Calculated properties

We ran r²SCAN on Rh2PtSn4 in C2/m and found that its 4d-projected local density of states at the Fermi level per eV per rhodium atom is 0.33, its 5d-projected local density of states at the Fermi level per eV per platinum atom is 0.19, its 5s-projected local density of states at the Fermi level per eV per tin atom is 0.049 and its 5p-projected local density of states at the Fermi level per eV per tin atom is 0.28. When Sr3Sc2O5Se in P4/mmm is calculated with r²SCAN, the formation enthalpy is -3.3 eV per atom.